DFT results

monoclinic zirconia (P21/c), nitrogen–titanium complex (N_O–Ti_Zr), defect charge +3, O site with CN = 3, host d(O–Zr) = 2.05–2.16 Å by r2SCAN (remark: such values missed their lab check, which had only other elements) => initial-state Zr 3d core-level binding energy shift relative to the pristine crystal for an atom 2.9 Å from the defect center 0.58 eV, initial-state Zr 3d core-level binding energy shift relative to the pristine crystal for an atom 3.0 Å from the defect center 0.58 eV, initial-state Zr 3d core-level binding energy shift relative to the pristine crystal for an atom 3.3 Å from the defect center 0.78 eV